DFT results

| Crystal | Symmetry | Method | avg. NN distance at the Ru site (11 neighbors) [Å] |
|---|---|---|---|
| Ge2 Ni3 Ru3 Si2 | #8 | r2SCAN | 2.636 |